{"formula": "NbNi", "sg": "P4/mmm", "xc": "r²SCAN", "basal-plane resistivity scaling figure of merit (ρ0λ) [10⁻¹⁶ Ω m²]": 5.946, "(ρλ)_c [10⁻¹⁶ Ω m²]": 6.511}